rammelsbergite (NiAs2) (Pnnm, no. 58), (001) in-plane biaxial strain of +1.6%, no out-of-plane cell relaxation
functional: WC
near-Fermi-level density of states (DOS, window half-width ≈ 0.2 eV): 0.423 states/eV per atom
energy difference ΔE with respect to the unstrained lattice: 7.423 meV atom⁻¹
mean in-plane stress (negative in compression): 4.306 GPa